## NaTl-type LiCd (space group Fd-3m), (111) surface, 15.3 Å film
DFT (PBEsol) results
specific surface energy: 1.22 J/m^2